1. a-SiO2 slab with 4.1 surface OH per nm², reaction [C8H17O3P]H* + Ru(EtCp)2 → [C8H17O3P]Ru(EtCp)* + EtCpH (Ru(EtCp)2 = bis(ethylcyclopentadienyl)ruthenium) at a full inhibitor layer of octylphosphonic acid (bound by OctPO3H2 + OH* → PC8H18O3* + H2O; 4.1 per nm²), less one molecule per cell,, 1.45 nm² cell, gas at 10 Pa: transition-state theory on rev-vdW-DF2//r²SCAN+rVV10 (remark: not checked against measurements; a higher saddle may lie on the way; from a constrained structure, not a true saddle; one patch of a glass that a learned potential made; the reference layer relaxed to a lower form; the slab has a lower form; with estimated vibrations) activation energy for reaction out of the adsorbed state from the Arrhenius equation at 250 °C 3.06 eV, lg(k/s⁻¹) for the reaction starting from the adsorbed state, 250 °C -18.4, lg(k_rev/s⁻¹), T = 250 °C 8.3
2. clean TiN (100) facet, reaction Mo(CO)6 → Mo(CO)5* + CO* at a full inhibitor layer of ethanol (bound by EtOH → C2H5O* + ½ H2; 6.7 per nm²), less one molecule per cell,, 1.78 nm² cell, gas at 10 Pa: transition-state theory on optB88-vdW//r²SCAN+rVV10 (remark: not checked against measurements; with estimated vibrations) activation energy for reaction out of the adsorbed state from the Arrhenius equation at 250 °C 1.44 eV, lg(k/s⁻¹) for the reaction starting from the adsorbed state, 250 °C -3.3, log10(r_fwd / s⁻¹) per site at 250 °C, reverse reaction neglected -9.8
3. hydroxylated rutile SnO2(110) with terminal and bridging OH at 4.7 and 4.7 per nm² respectively, reaction Ru(dmbd)(CO)3 → Ru(dmbd)(CO)2* + CO (Ru(dmbd)(CO)3 = tricarbonyl(2,3-dimethylbutadiene)ruthenium), 1.29 nm² cell, gas at 10 Pa: transition-state theory on HSE06-D3(BJ)//r²SCAN+rVV10 (remark: r2SCAN+rVV10 missed its lab check on sticking probabilities; sensitive to the slab's thickness) activation energy for reaction out of the adsorbed state from the Arrhenius equation at 250 °C 1.60 eV, lg(k/s⁻¹) for the reaction starting from the adsorbed state, 250 °C -2.3, lg(k_rev/s⁻¹), T = 250 °C 9.0, lg of the reactive collision probability at the surface at 250 °C -14.2
4. amorphous WO3 with 4.1 OH per nm² (a model of tungsten's native oxide), carrying the product of O-H* + Ru(dmpd)2 → O-Ru(dmpd)* + Hdmpd, reaction Ru(dmpd)* + H2 → RuH* + Hdmpd, 1.46 nm² cell, gas at 10 Pa: transition-state theory on optB88-vdW//r²SCAN+rVV10 (remark: not checked against measurements; one patch of a glass that a learned potential made; the precursor's own reaction is doubtful) activation energy for reaction out of the adsorbed state from the Arrhenius equation at 250 °C 0.34 eV, lg(k/s⁻¹) for the reaction starting from the adsorbed state, 250 °C 9.5, lg(k_rev/s⁻¹), T = 250 °C 11.8, log10(r_fwd / s⁻¹) per site at 250 °C, reverse reaction neglected 2.0
5. wurtzite-type CoO(0001) surface with a bridging OH coverage of 5.7 nm⁻² (model of the native oxide of Co), reaction Ru(tmm)(CO)3 → C7H5O3Ru* + H* (by C-H scission; Ru(tmm)(CO)3 = tricarbonyl(trimethylenemethane)ruthenium) at a full inhibitor layer of ethanol (bound by EtOH + OH* → C2H5O* + H2O; 5.7 per nm²), 1.40 nm² cell, gas at 10 Pa: transition-state theory on r²SCAN+rVV10 (remark: not checked against measurements; an unconfirmed saddle; the inhibitors move aside, over an unknown barrier; with estimated vibrations) activation energy for reaction out of the adsorbed state from the Arrhenius equation at 250 °C 2.74 eV, log10 A (s⁻¹), reaction from the adsorbed state, 250 °C 12.9, lg(k/s⁻¹) for the reaction starting from the adsorbed state, 250 °C -13.4, log10(r_fwd / s⁻¹) per site at 250 °C, reverse reaction neglected -24.4
6. W(110) (clean surface), reaction [C4H9S]* + WF6 → F* + [C4H9S]WF5* at a full inhibitor layer of butanethiol (bound by BuSH → C4H9S* + ½ H2; 6.1 per nm²), 1.48 nm² cell, gas at 10 Pa: transition-state theory on optB88-vdW//r²SCAN+rVV10 (remark: not checked against measurements; a higher saddle may lie on the way; an inhibitor lifts off the surface, over an unknown barrier; from a constrained structure, not a true saddle; includes a rearrangement of the surface; the adsorbed precursor is ionized, so this holds only at about one per cell; the top may be a constrained point on the way into the layer; with estimated vibrations) activation energy for reaction out of the adsorbed state from the Arrhenius equation at 400 °C 1.84 eV, lg(k/s⁻¹) for the reaction starting from the adsorbed state, 400 °C -2.8, log10(r_fwd / s⁻¹) per site at 400 °C, reverse reaction neglected -8.3
7. a-HfO2 slab with 6.7 surface OH per nm², reaction O-H* + InCp → O-In* + CpH (InCp = (cyclopentadienyl)indium) at a full inhibitor layer of (dimethylamino)trimethylsilane (bound by SiMe3(NMe2) + H* → SiC3H9* + C2H7N; 2.5 per nm²), 1.19 nm² cell, gas at 10 Pa: transition-state theory on r²SCAN+rVV10 (remark: not checked against measurements; one patch of a glass that a learned potential made; with estimated vibrations) activation energy for reaction out of the adsorbed state from the Arrhenius equation at 250 °C 1.10 eV, log10 A (s⁻¹), reaction from the adsorbed state, 250 °C 12.5, lg(k/s⁻¹) for the reaction starting from the adsorbed state, 250 °C 2.0, lg(k_rev/s⁻¹), T = 250 °C 4.7, −kB d ln k_des/d(1/T) of the gaseous product at 250 °C 0.40 eV, log10 of the pre-exponential factor for product desorption in s⁻¹ at 250 °C 16.0
8. a-Al2O3 slab with 7.2 surface OH per nm², reaction C8H17S* + H2 → OctSH + H* at a full inhibitor layer of 1-octanethiol (bound by OctSH + OH* → C8H17S* + H2O; 4.5 per nm²), 1.11 nm² cell, gas at 10 Pa: transition-state theory on HSE06-D3(BJ)//r²SCAN+rVV10 (remark: r2SCAN+rVV10 missed its lab check on layers' densities and losses; one patch of a glass that a learned potential made; the slab has a lower form) activation energy for reaction out of the adsorbed state from the Arrhenius equation at 250 °C 1.43 eV, lg(k/s⁻¹) for the reaction starting from the adsorbed state, 250 °C -2.2, lg(k_rev/s⁻¹), T = 250 °C 6.1, −kB d ln k_des/d(1/T) of the gaseous product at 250 °C 0.85 eV, common logarithm of k_des in s⁻¹ for the volatile product at 250 °C 11.1, lg of the reactive collision probability at the surface at 250 °C -16.6
9. 4H-SiC(0001), with one H on each top Si atom, reaction Si-H* + Hf(NEtMe)4 → Si-Hf(NEtMe)3* + HNEtMe (Hf(NEtMe)4 = tetrakis(ethylmethylamido)hafnium), 1.56 nm² cell, gas at 10 Pa: transition-state theory on optB88-vdW//r²SCAN+rVV10 (remark: r2SCAN+rVV10 missed its lab check on sticking probabilities; a lower path may exist; on the hexagonally stacked one of this polytype's two terraces; the saddle may be that of another motion) activation energy for reaction out of the adsorbed state from the Arrhenius equation at 250 °C 1.82 eV, lg(k/s⁻¹) for the reaction starting from the adsorbed state, 250 °C -7.4, lg(k_rev/s⁻¹), T = 250 °C 1.4, lg of the reactive collision probability at the surface at 250 °C -18.7
10. Co(0001) (clean surface), reaction Mo(PhEt)2 → C16H19Mo* + H* (by C-H scission; Mo(PhEt)2 = bis(ethylbenzene)molybdenum), 1.47 nm² cell, gas at 10 Pa: transition-state theory on rev-vdW-DF2//r²SCAN+rVV10 (remark: this method missed its lab check on sticking probabilities; a higher saddle may lie on the way; a lower path may exist; the adsorbed molecule has a nearly broken bond; with estimated vibrations) activation energy for reaction out of the adsorbed state from the Arrhenius equation at 250 °C 0.33 eV, lg(k/s⁻¹) for the reaction starting from the adsorbed state, 250 °C 9.0
11. bare CoSi2(111), ending in a Si-Co-Si trilayer, reaction Ru(tmm)(CO)3 → Ru(tmm)(CO)2* + CO* (Ru(tmm)(CO)3 = tricarbonyl(trimethylenemethane)ruthenium) at a full inhibitor layer of (dimethylamino)trimethylsilane (bound by SiMe3(NMe2) → SiC5H14N* + H*; 2.7 per nm²), 1.10 nm² cell, gas at 10 Pa: transition-state theory on rev-vdW-DF2//r²SCAN+rVV10 (remark: not checked against measurements; a higher saddle may lie on the way; a spectator ligand has slipped on or left its metal; from a constrained structure, not a true saddle; the top may be a constrained point on the way into the layer; with estimated vibrations) activation energy for reaction out of the adsorbed state from the Arrhenius equation at 250 °C 2.29 eV, lg(k/s⁻¹) for the reaction starting from the adsorbed state, 250 °C -11.4, lg(k_rev/s⁻¹), T = 250 °C 12.3, log10(r_fwd / s⁻¹) per site at 250 °C, reverse reaction neglected -21.7
12. Ru(0001) (clean surface), reaction Ru(tmm)(CO)3 → Ru(tmm)(CO)3* (between the inhibitors; Ru(tmm)(CO)3 = tricarbonyl(trimethylenemethane)ruthenium) at a full inhibitor layer of acetone (bound by acetone → C3H5O* + ½ H2; 4.4 per nm²), less one molecule per cell,, 1.57 nm² cell, gas at 10 Pa: transition-state theory on r²SCAN+rVV10 (remark: not checked against measurements; a lower path may exist; from a constrained structure, not a true saddle; the inhibitors move aside, over an unknown barrier; the top may be a constrained point on the way into the layer; with estimated vibrations) activation energy for reaction out of the adsorbed state from the Arrhenius equation at 250 °C 0.56 eV, log10 A (s⁻¹), reaction from the adsorbed state, 250 °C 12.8, lg(k/s⁻¹) for the reaction starting from the adsorbed state, 250 °C 7.4, lg(k_rev/s⁻¹), T = 250 °C -13.6, lg of the reactive collision probability at the surface at 250 °C -4.7
13. Cu(111) (clean surface), reaction TiI4 → TiI3* + I* at a full inhibitor layer of aniline (bound by aniline → C6H6N* + ½ H2; 5.4 per nm²), less one molecule per cell,, 1.48 nm² cell, gas at 10 Pa: transition-state theory on optB88-vdW//r²SCAN+rVV10 (remark: not checked against measurements; with estimated vibrations) activation energy for reaction out of the adsorbed state from the Arrhenius equation at 400 °C 0.89 eV, lg(k/s⁻¹) for the reaction starting from the adsorbed state, 400 °C 6.4, lg(k_rev/s⁻¹), T = 400 °C 7.1, log10(r_fwd / s⁻¹) per site at 400 °C, reverse reaction neglected -3.2
14. H-covered Si0.5Ge0.5(100)-(2×1) in which both atoms of every dimer carry one H each, reaction Si-H* + RuO4 → Si-(RuO4·H)*, 1.22 nm² cell, gas at 10 Pa: transition-state theory on rev-vdW-DF2//r²SCAN+rVV10 (remark: this method missed its lab check on sticking probabilities; a lower, reacted state exists; one random arrangement of the alloy) activation energy for reaction out of the adsorbed state from the Arrhenius equation at 250 °C 0.03 eV, lg(k/s⁻¹) for the reaction starting from the adsorbed state, 250 °C 12.2, lg(k_rev/s⁻¹), T = 250 °C -6.9, lg of the reactive collision probability at the surface at 250 °C -0.3
15. Mo(110) (clean surface), reaction C8H10N* + H2 → PhNMe2 + H* at a full inhibitor layer of N,N-dimethylaniline (bound by PhNMe2 → C8H10N* + ½ H2; 2.0 per nm²), 1.54 nm² cell, gas at 10 Pa: transition-state theory on r²SCAN+rVV10 (remark: this method missed its lab check on layers' densities and losses) activation energy for reaction out of the adsorbed state from the Arrhenius equation at 250 °C 0.42 eV, log10 A (s⁻¹), reaction from the adsorbed state, 250 °C 9.8, lg(k/s⁻¹) for the reaction starting from the adsorbed state, 250 °C 5.7, lg(k_rev/s⁻¹), T = 250 °C 5.5, −kB d ln k_des/d(1/T) of the gaseous product at 250 °C 2.83 eV, log10 of the pre-exponential factor for product desorption in s⁻¹ at 250 °C 20.2
16. silicon (100) surface, 2×1 dimer reconstruction, with one hydrogen atom on each dimer atom, reaction Si-H* + Mo(NtBu)2(NMe2)2 → Si-Mo(NtBu)2(NMe2)* + HNMe2 (Mo(NtBu)2(NMe2)2 = bis(tert-butylimido)bis(dimethylamido)molybdenum), 2.36 nm² cell, gas at 10 Pa: transition-state theory on HSE06-D3(BJ)//r²SCAN+rVV10 (remark: r2SCAN+rVV10 missed its lab check on sticking probabilities; a higher saddle may lie on the way) activation energy for reaction out of the adsorbed state from the Arrhenius equation at 250 °C 0.56 eV, lg(k/s⁻¹) for the reaction starting from the adsorbed state, 250 °C 7.9, lg of the reactive collision probability at the surface at 250 °C -4.5
17. uncovered cubic TaN(100) in a distorted form, reaction MoCl5 → MoCl4* + Cl* at a full inhibitor layer of 3-hexyne (bound by hexyne → C6H9* + ½ H2; 3.2 per nm²), 1.54 nm² cell, gas at 10 Pa: transition-state theory on optB88-vdW//r²SCAN+rVV10 (remark: not checked against measurements; each molecule is taken to wait as the bound ion; from a constrained structure, not a true saddle; its electronic state is in doubt; the adsorbed precursor is ionized, so this holds only at about one per cell; the ideal slab's distortion is peculiar to this cell; the inhibitors move aside, over an unknown barrier; the top may be a constrained point on the way into the layer; with estimated vibrations) activation energy for reaction out of the adsorbed state from the Arrhenius equation at 400 °C 1.96 eV, lg(k/s⁻¹) for the reaction starting from the adsorbed state, 400 °C -4.2, log10(r_fwd / s⁻¹) per site at 400 °C, reverse reaction neglected -5.4
18. bare NiSi(010) slab cut from the Pnma cell with b as its shortest edge, reaction [C4H9S]* + Ru(tmm)(CO)3 → [C4H9S]Ru(tmm)(CO)2* + CO (Ru(tmm)(CO)3 = tricarbonyl(trimethylenemethane)ruthenium) at a full inhibitor layer of butanethiol (bound by BuSH → C4H9S* + H*; 4.4 per nm²), 1.13 nm² cell, gas at 10 Pa: transition-state theory on r²SCAN+rVV10 (remark: not checked against measurements; a higher saddle may lie on the way; from a constrained structure, not a true saddle; the slab has a lower form; with estimated vibrations) activation energy for reaction out of the adsorbed state from the Arrhenius equation at 250 °C 2.69 eV, log10 A (s⁻¹), reaction from the adsorbed state, 250 °C 10.9, lg(k/s⁻¹) for the reaction starting from the adsorbed state, 250 °C -15.0, lg(k_rev/s⁻¹), T = 250 °C 4.6, lg of the reactive collision probability at the surface at 250 °C -28.0